Calculated properties

HSE06 gives AgCrO$_4$ [No. 14] a computed band gap E$_g$ of 1.43 eV.